- Ba2InSb2 (Cmc21): r²SCAN+rVV10 N(E_F) 0.31 per eV per atom
- monoclinic Au11 In1 Y1 (No. 12): DFT (r2SCAN) N(E_F) 0.32 per eV per atom
- tetragonal Ga4 Pd8 Y1 (No. 139): DFT (r2SCAN) N(E_F) 0.42 per eV per atom
- cubic Cd2 Na1 Pt1 (No. 225): DFT (r2SCAN) N(E_F) 0.33 per eV per atom
- Zr5Ga2Bi2 (Cmce): DFT (r2SCAN) N(E_F) 0.70 per eV per atom
- rhombohedral Ba1 Pd9 Sc2 (No. 166): DFT (r2SCAN) N(E_F) 0.72 per eV per atom
- trigonal Ag2 Cl9 Ni1 Rb3 (No. 164): r²SCAN+U+rVV10 N(E_F) 0.25 per eV per atom
- tetragonal Gd2 Ge2 O1 Sc2 (No. 139): DFT (r2SCAN) N(E_F) 0.27 per eV per atom
- tetragonal Zn3 Zr2 (No. 127): DFT (r2SCAN) N(E_F) 0.28 per eV per atom
- Y2Rh2Zn (Immm): DFT (r2SCAN) N(E_F) 0.49 per eV per atom
- cubic Au1 C1 V3 (No. 221): DFT (r2SCAN) N(E_F) 0.31 per eV per atom
- cubic Au4 Ba3 Mg4 (No. 217): DFT (r2SCAN) N(E_F) 0.63 per eV per atom
- cubic Co1 Mg1 Ru1 Ta1 (No. 216): DFT (r2SCAN) N(E_F) 0.18 per eV per atom
- orthorhombic Ag1 Ir2 La2 (No. 71): DFT (r2SCAN) N(E_F) 0.61 per eV per atom
- rhombohedral Cu6 Ga1 (No. 148): DFT (r2SCAN) N(E_F) 0.31 per eV per atom
- rhombohedral Co9 Ti2 Y1 (No. 166): DFT (r2SCAN) N(E_F) 1.05 per eV per atom